Simulation summary

hydroxylated monoclinic ZrO2 (-111) surface with a bridging OH density of 4.5 nm⁻², (benzene)(1,3-cyclohexadiene)ruthenium adsorbed, 1.33 nm² surface unit cell / r2SCAN+rVV10 / minimum H(molecule)–Zr(surface) distance 2.76 Å / net QTAIM (Bader) charge of the adsorbed species 0.02 e